Compound & Space group & Case & Method & Frequency below which heat is carried in 100 nm grains (50%) [cm-1] & Frequency below which heat is carried in 100 nm grains (90%) [cm-1] \\
\hline
Cu2V2O7 & P-1 & at 300 K & r2SCAN meta-GGA & 63 & 266 \\